First-principles data

With DFT (r2SCAN), we obtain for a sheet of TaTe₂ (biaxial strain ε_∥ = +1.5%) an electronic density of states near the Fermi level (within about 0.2 eV) of 0.878 states/eV per atom, a strain energy E_s of 5.523 meV per atom and an average in-plane stress (tensile positive) of 1.492 N/m.
With DFT (PBEsol), we obtain for MoSi2-type AlAu₂ [I4/mmm] (P = 12 GPa) an electronic density of states near the Fermi level (within about 0.2 eV) of 0.227 states/eV per atom and a ⟨v_F⟩ of 11.64 10⁵ m/s.
With DFT (PBE), we obtain for Fe3Co2Mn [P4/mmm] an electronic density of states near the Fermi level (within about 0.2 eV) of 0.891 states/eV per atom, a spin polarization P close to the Fermi level of 3.69 % and a largest atomic spin magnetic moment of 2.756 Bohr magnetons.
With r2SCAN+rVV10, we obtain for beta-TaRu an electronic density of states near the Fermi level (within about 0.2 eV) of 1.462 states/eV per atom and a ⟨v_F⟩ of 3.485 10⁵ m/s.
Calculations on GaP [P-6m2] with DFT (r2SCAN) yield an electronic density of states near the Fermi level (within about 0.2 eV) of 0.334 states/eV per atom, a ⟨v_F⟩ of 11.52 10⁵ m/s and a relative energy vs. the wurtzite polymorph of 625.8 meV per atom.
With DFT (PBEsol), we obtain for NiPtSi₂ [Pmn2₁] (P = 12 GPa) an electronic density of states near the Fermi level (within about 0.2 eV) of 0.256 states/eV per atom.
With DFT (PBE), we obtain for WTiO4 [Imm2] an electronic density of states near the Fermi level (within about 0.2 eV) of 0.294 states/eV per atom.
With DFT (r2SCAN), we obtain for BiSbSe₃ [R3m] (P = 8 GPa) an electronic density of states near the Fermi level (within about 0.2 eV) of 0.113 states/eV per atom.